Simulation summary

amorphous SiO2 with 4.1 OH groups/nm², intact adsorbed W(CO)6, surface concentration Γ = 0.69 nm⁻² / r2SCAN on r2SCAN+rVV10 geometries (remark: one small patch, and a learned potential made the glass; the surface is metastable, as it has a lower form) / shift of the vacuum level by the adsorbate (relative to the adsorbate-free surface) 0.09 eV